DFT results

orthorhombic KLaZr<sub>2</sub>O<sub>6</sub> in Pmma, (001) plane strained biaxially by -1.5% by CHGNet 0.3.0 (machine-learned potential) → E<sub>strained</sub> − E<sub>unstrained</sub> 4.482 meV per atom, average in-plane stress (tensile positive) -3.388 GPa
WS<sub>2</sub> (tungsten disulfide), nanosheet, +0.8% equibiaxial in-plane strain by Stillinger-Weber (force field) → E<sub>strained</sub> − E<sub>unstrained</sub> 1.729 meV per atom, mean in-plane stress (σ<sub>xx</sub> + σ<sub>yy</sub>)/2 (negative in compression) 1.205 N/m
monoclinic ordered Hf<sub>0.75</sub>Zr<sub>0.25</sub>S<sub>1.25</sub>Se<sub>0.75</sub> in Cm, +1% (100) biaxial strain, out-of-plane dimension fixed by PET-OMat-S+D3(BJ) (machine-learned potential) → E<sub>strained</sub> − E<sub>unstrained</sub> 2.173 meV per atom, average in-plane stress (tensile positive) 1.531 GPa
tetragonal ordered Fe<sub>2</sub>As<sub>0.5</sub>P<sub>0.5</sub> in P4mm, (001) plane strained biaxially by +1.2% by DFT-PBEsol (remark: doubtful) → E<sub>strained</sub> − E<sub>unstrained</sub> 2.621 meV per atom
monoclinic CrPt<sub>2</sub>CoO<sub>4</sub> in C2/m, +1.5% (001) biaxial strain, out-of-plane dimension fixed by SevenNet-0 (machine-learned potential) (remark: doubtful: it relaxed to a cell whose proportions differ from the given one's by over 8%) → E<sub>strained</sub> − E<sub>unstrained</sub> 7.294 meV per atom, average in-plane stress (tensile positive) 6.421 GPa
B2 cesium chloride, (001) plane strained biaxially by -0.75% by AM05 → E<sub>strained</sub> − E<sub>unstrained</sub> 0.491 meV per atom, average in-plane stress (tensile positive) -0.306 GPa
trigonal ScInGaN<sub>3</sub> in P3m1, (10-10) plane strained biaxially by -2.4% by DFT-PBE → E<sub>strained</sub> − E<sub>unstrained</sub> 15.27 meV per atom, average in-plane stress (tensile positive) -9.262 GPa
orthorhombic Ti<sub>2</sub>ZrNbGe<sub>2</sub>Si<sub>6</sub> in C222, (010) plane strained biaxially by +0.8% by PET-OMat-S (machine-learned potential) → E<sub>strained</sub> − E<sub>unstrained</sub> 1.699 meV per atom, average in-plane stress (tensile positive) 2.136 GPa
C, sheet, +0.5% biaxial strain in its plane by LCBOP (force field) → E<sub>strained</sub> − E<sub>unstrained</sub> 1.620 meV per atom, mean in-plane stress (σ<sub>xx</sub> + σ<sub>yy</sub>)/2 (negative in compression) 1.953 N/m
trigonal CSi<sub>3</sub> in P3m1, ε_[0001] = -1.2%, uniaxial by DFT-PBE (remark: doubtful) → E<sub>strained</sub> − E<sub>unstrained</sub> 1.629 meV per atom
double perovskite strontium magnesium tungstate in I4/m, ε_[001] = +1%, uniaxial by SevenNet-l3i5 (machine-learned potential) → E<sub>strained</sub> − E<sub>unstrained</sub> 0.602 meV per atom, uniaxial stress σ (positive in tension) 1.467 GPa
Zn2SeTe in R3m, +1% uniaxial strain along [0001] by Stillinger-Weber (force field) → E<sub>strained</sub> − E<sub>unstrained</sub> 0.750 meV per atom, uniaxial stress σ (positive in tension) 0.940 GPa